Simulation summary

According to r²SCAN, a Ta_{Y} center (next to 4 P) in Y₄AsP₂ (P2₁/m, No. 11) (1 of 16 replaced) has a density of states within about 0.4 eV of the Fermi energy of 0.578 states/eV per atom.
According to r2SCAN+SOC, a Zn_{Sn} center in SnPt₇ (Fm3̄m, No. 225) (1 of 4 replaced) has a density of states within about 0.4 eV of the Fermi energy of 0.927 states/eV per atom.
At the r²SCAN level, a Pd_{Au} center in Au₂LaGe₂ (I4/mmm, No. 139) (1 of 10 replaced) shows a density of states within about 0.4 eV of the Fermi energy of 0.295 states/eV per atom.
According to HSE12, a Ta_{Nb} center in Mo₃Nb₂Ti (P4/mmm, No. 123) (1 of 8 replaced) has a density of states within about 0.4 eV of the Fermi energy of 0.866 states/eV per atom.
According to r²SCAN, In₂Rh (P4/mmm, No. 123) has a density of states within about 0.4 eV of the Fermi energy of 0.463 states/eV per atom.
At the GGA-PBEsol level, W substituting for Ti in TiNb6Ga (Amm2) (1 in 4) shows a density of states within about 0.4 eV of the Fermi energy of 0.987 states/eV per atom.
At the GAM level, a neutral P_{As} center in InB₃P₂As₂ (Amm2, No. 38) (calculated in a cell of 72 atoms) shows a density of states within about 0.4 eV of the Fermi energy of 0.035 states/eV per atom.
At the GGA-PBEsol level, a neutral Ir_{Ca} center in Sn₃IrCa (I4mm, No. 107) (calculated in a cell of 25 atoms) shows a density of states within about 0.4 eV of the Fermi energy of 0.448 states/eV per atom.
According to GGA-PBEsol, a neutral V_{Si} center (site 1 of 3) in Pt₃RhZr₂Si₄ (P4̄m2, No. 115) (calculated in a cell of 40 atoms) has a density of states within about 0.4 eV of the Fermi energy of 0.359 states/eV per atom.
At the r2SCAN+rVV10 level, a neutral Cuᵢ center in MnS₂ (manganese disulphide) (Pm, No. 6) (calculated in a cell of 24 atoms) shows a density of states within about 0.4 eV of the Fermi energy of 0.346 states/eV per atom, a spin polarization ratio near the Fermi energy of 12.70 %, a net spin magnetisation per cell of 0.603 μ_B and a largest single-site spin moment (m_max) of 3.360 μ_B.
According to HSE, a Pd_{Co} center in Co₂MgP₂ (I4/mmm, No. 139) (1 of 10 replaced) has a density of states within about 0.4 eV of the Fermi energy of 0.368 states/eV per atom.
According to GGA-PBEsol, a Co_{Ni} center in NiPtRh₂ (P4/mmm, No. 123) (1 of 8 replaced) has a density of states within about 0.4 eV of the Fermi energy of 1.410 states/eV per atom, a spin polarization ratio near the Fermi energy of -15.73 %, a net spin magnetisation per cell of 14.85 μ_B and a largest single-site spin moment (m_max) of 1.968 μ_B.
According to r²SCAN, Ag₈Sc₂CaSr₃Ge₆ (Fmm2, No. 42) has a density of states within about 0.4 eV of the Fermi energy of 0.427 states/eV per atom and a ΔH_mix relative to Ca₂ScAg₄Ge₃ (P4̄m2) and Sr₂ScAg₄Ge₃ (P4̄m2) of 2.153 meV per atom.
According to GGA-PBEsol, a neutral v_{Ba} center in VBaO₂H (P4/mmm, No. 123) (calculated in a cell of 30 atoms) has a density of states within about 0.4 eV of the Fermi energy of 0.382 states/eV per atom, a spin polarization ratio near the Fermi energy of 61.64 %, a net spin magnetisation per cell of 9.668 μ_B and a largest single-site spin moment (m_max) of 1.297 μ_B.
At the HSE level, ZrNbRh6 (P63/mmc) shows a density of states within about 0.4 eV of the Fermi energy of 0.574 states/eV per atom.
According to DFT-LDA, a neutral V_{S} center (site 4 of 4) in Y₅S₇ (C2/m, No. 12) (calculated in a cell of 36 atoms) has a density of states within about 0.4 eV of the Fermi energy of 0.241 states/eV per atom.
At the r²SCAN level, V substituting for Ti (6-fold site) in Ti3Fe4P4 (Immm) (1 in 9) shows a density of states within about 0.4 eV of the Fermi energy of 0.651 states/eV per atom.
According to BLYP, W₃B (Cmcm, No. 63) has a density of states within about 0.4 eV of the Fermi energy of 0.545 states/eV per atom.
According to GAM, As substituting for P (8-fold site) in La2ScRh4P3 (P-4m2) (1 in 12) has a density of states within about 0.4 eV of the Fermi energy of 0.658 states/eV per atom.
At the r2SCAN+SOC level, a S_{N} center (site 1 of 4) in Al₂InN₂As (Cm, No. 8) (1 of 12 replaced) shows a density of states within about 0.4 eV of the Fermi energy of 0.077 states/eV per atom.
According to GGA-PBEsol, MgScPd4Ga2 (R-3m) has a density of states within about 0.4 eV of the Fermi energy of 0.448 states/eV per atom.
At the GGA-PBEsol level, an Ag_{Ni} center in Al₄NiRu₃ (Pmmm, No. 47) (1 of 4 replaced) shows a density of states within about 0.4 eV of the Fermi energy of 0.497 states/eV per atom.
At the rVV10 level, WNb₃S₈ (Cm, No. 8) shows a density of states within about 0.4 eV of the Fermi energy of 0.564 states/eV per atom.
At the OFR2 level, Mo₃Nb (Immm, No. 71) shows a density of states within about 0.4 eV of the Fermi energy of 0.523 states/eV per atom.
At the r²SCAN level, a neutral Hᵢ center in Zr₇C₂N₅ (C2/m, No. 12) (calculated in a cell of 42 atoms) shows a density of states within about 0.4 eV of the Fermi energy of 0.276 states/eV per atom.
At the r2SCAN+rVV10 level, a Ni_{Si} center (next to 2 Si and 6 Zr) in ZrSi₂ (zirconium disilicide) (C2/c, No. 15) (1 of 20 replaced) shows a density of states within about 0.4 eV of the Fermi energy of 0.267 states/eV per atom.
At the HSE level, InY₂CaN (P4/mmm, No. 123) shows a density of states within about 0.4 eV of the Fermi energy of 0.142 states/eV per atom, a G_VRH of 67.02 GPa, a modulus of elasticity (Hill average) of 157.1 GPa, a C11 of 167.7 GPa, a C12 of 51.43 GPa and a C13 of 34.55 GPa.
At the HSE level, a neutral V_{Zr} center in CuNiZr₄ (P4/mcc, No. 124) (calculated in a cell of 24 atoms) shows a density of states within about 0.4 eV of the Fermi energy of 0.818 states/eV per atom.
According to HSE, an Ag_{Zn} center in ZnCu₂Au (Pmm2, No. 25) (1 of 8 replaced) has a density of states within about 0.4 eV of the Fermi energy of 0.234 states/eV per atom.
At the GGA-PBEsol level, a neutral Mo_{Ta} center in Rh₉MoTa₂ (P4/mmm, No. 123) (calculated in a cell of 48 atoms) shows a density of states within about 0.4 eV of the Fermi energy of 0.654 states/eV per atom.
At the optPBE-vdW level, Pt substituting for Ni in Sc4Ni2ZnGa (R-3m) (1 in 8) shows a density of states within about 0.4 eV of the Fermi energy of 0.735 states/eV per atom.
According to r²SCAN, an Y_{Sr} center in alpha-VSr₂O₄ (I4/mmm, No. 139) (1 of 10 replaced) has a density of states within about 0.4 eV of the Fermi energy of 0.227 states/eV per atom, a spin polarization ratio near the Fermi energy of 96.20 %, a net spin magnetisation per cell of 6 μ_B and a largest single-site spin moment (m_max) of 1.190 μ_B.